| compound | case | theory | remark | Bader charge on the attacked Si atom [e] | atoms-in-molecules (AIM) net charge of the molecule's attacking hydrogen [e] |
|---|---|---|---|---|---|
| amorphous SiO$_{2}$ containing one OH for every six silicon atoms (simulated as Si$_{36}$O$_{75}$H$_{6}$) | reaction Si-OH + H2 → Si-H + H2O of one molecule with one Si-OH bond, at one 1.6 Å bond picked for a low product, with the attacked Si bonded to 4 O, and the leaving O to 1 H and 1 Si at an angle of 118° to the bond, in the product | r²SCAN+rVV10 | the glass is a bond-switching model | 3.12 | -0.65 |